Simulation summary

titanium dioxide (TiO2), (110)-oriented film, about 12 Å thick, with Se for the outermost O / GGA-PBEsol / magnetization M 0.0 μB/atom
alumina (Al2O3) (R-3), neutral vacant Al site (site 1 of 3), 70-atom cell / r²SCAN / total spin magnetic moment of the cell 3 μB / max. atomic spin moment m_s 0.320 μB
Fe2Co, (010) film, about 8 Å thick ({110} on the underlying cubic axes), with Ru for the outermost Fe / r²SCAN (remark: doubtful) / WF 4.8 eV
CaHfO2F2 (R3m), (11-20) surface plane, 3.7 Å film / GGA-PBE / E_vac − E_CBM 1.7 eV
TiNbAlC (P63mc) / PET-MAD-S 1.6 (machine-learned potential) / lowest zone-centre optic mode frequency (negative when imaginary) 91.90 cm-1
Cu2Sb-type manganese aluminum germanide, (100) surface plane, 9.6 Å film / GGA-PBE / electronic DOS in a window of about ±0.2 eV centered on the Fermi energy 0.546 states/eV per atom / spin polarisation of the electronic states near the Fermi level -13.31 % / max. atomic spin moment m_s 2.537 μB
PbSi2Ge3 (Imm2) / GGA-PBE / electronic DOS in a window of about ±0.4 eV centered on the Fermi energy 0.117 states/eV per atom
LuScSiGeO7 (P1) / GGA-PBE / enthalpy of mixing ΔH_mix from the C2 end members LuScSi2O7 and LuScGe2O7 6.608 meV atom⁻¹
ordered Ge2.5Si0.5N4 (Pm), neutral O interstitial defect, 28-atom cell / HSE06@PBE / theoretical maximum bandgap in the neighbourhood of the Fermi energy 3.677 eV / theoretical energy of the lowest unoccupied state relative to the highest occupied state 3.677 eV
sinoite (disilicon dinitride oxide) / GGA-PBE / theoretical maximum bandgap in the neighbourhood of the Fermi energy 4.930 eV / theoretical energy of the lowest unoccupied state relative to the highest occupied state 4.930 eV
RuNi (P4/mmm) / GGA-PBEsol / ΔE_f 0.2 eV per atom
Al2NP (R3m), neutral P-on-Al antisite (4-fold site), 28-atom cell / GGA-PBEsol / theoretical energy of the lowest unoccupied state relative to the highest occupied state 0.000 eV